{"formula": "reactant complex of the gas-phase ligand exchange SiH2(CH3)(N(CH3)2) + AlH3 → SiH3N(CH3)2 + AlH2(CH3)", "case": "spin singlet", "xc": "PW6B95-D3(BJ)//ωB97X-D3(BJ)", "remark": "not checked against measurements", "enthalpy at 298 K relative to the separated reactants [kJ/mol]": -118.8}
{"formula": "product complex of the gas-phase ligand exchange Rh(hfac)(CO)2 + AlH(CH3)2 → RhH(CO)2 + Al(hfac)(CH3)2", "case": "singlet; hfac: hexafluoroacetylacetonate", "xc": "r2SCAN-D4//ωB97X-D3(BJ)", "remark": "not checked against measurements", "enthalpy at 298 K relative to the separated reactants [kJ/mol]": -217.5}
{"formula": "the product complex of the gas-phase ligand exchange HfI4 + Ga(CH3)3 → Hf(CH3)I3 + Ga(CH3)2I", "case": "singlet", "xc": "ωB97M-V//ωB97X-D3(BJ)", "remark": "not checked against measurements", "enthalpy at 298 K relative to the separated reactants [kJ/mol]": -52.3}
{"formula": "the product complex of the gas-phase ligand exchange Rh(C2H5)2Cl + Zn(C2H5)2 → Rh(C2H5)3 + Zn(C2H5)Cl", "case": "singlet", "xc": "PW6B95-D3(BJ)//ωB97X-D3(BJ)", "remark": "not checked against measurements", "enthalpy at 298 K relative to the separated reactants [kJ/mol]": -148.0}